- low-density amorphous structure of InGaZnO4 at 4.75 grams per cubic centimetre, O atom (neighbours Ga at 1.84 Å (which has 4 O), Ga at 1.89 Å (4 O), In at 2.25 Å (4 O), Zn at 2.44 Å (4 O); 2.61 Å from the defect) at an O vacancy holding two H (charge 0; as two H on metals; the missing O was bonded to 2 In and 1 Zn; nearest metals In at 2.1 Å, In at 2.5 Å, Zn at 2.5 Å, Zn at 2.6 Å and Zn at 3.7 Å): LAK ΔSCF on r2SCAN geometries (remark: not checked against measurements; a learned potential made the glass) O 1s core-level binding energy shift relative to the O average in the defect-free film 0.05 eV
- amorphous In-Ga-Zn oxide (In:Ga:Zn = 2:1:1), random atom, defect-free: HSE06 ΔSCF on r2SCAN geometries (remark: not checked against measurements; a learned potential made the glass) average O 1s chemical shift from the mean oxygen binding energy in the defect-free film (56 sites) -0.03 eV, O 1s core-level shift (CLS) from the mean O 1s BE of the defect-free film, minimum across 56 sites -0.75 eV, O 1s BE shift vs. the defect-free film's O mean (highest of 56 sites) 0.58 eV, 1-sigma scatter of the oxygen 1s core-electron binding energy shift (ΔCEBE) across 56 sites 0.34 eV, O 1s XPS binding energy shift from the oxygen average of the defect-free film, mean of the 7 sites coordinated to 2 In and 1 Ga -0.18 eV, ΔEB(O 1s) relative to the O average in the defect-free film (mean of the 8 sites coordinated to 2 In, 1 Ga and 1 Zn) 0.06 eV